Task: estimate the optB86b-vdW result for NbVK2O6 [Pm, no. 6].
Answer: calculated band gap 0.85 eV

Q: What does MACE-MPA-0 (machine-learned potential) give for B27 TiSi (uniaxial [001] strain of +1%)?
A: The energy relative to the unstrained cell is 1.047 meV/atom and the uniaxial stress, positive in tension is 2.307 GPa.

Task: estimate the MACE-MPA-0+D3(BJ) (machine-learned potential) result for ordered Sn0.5Ge0.5P [R3m, no. 160].
Answer: volume 25.1 Å³ per atom

Q: What does B3LYP give for Al4PAs2Sb [R3m, no. 160] (uniaxial [0001] strain of +0.5%)?
A: The calculated smallest direct gap is 1.962 eV.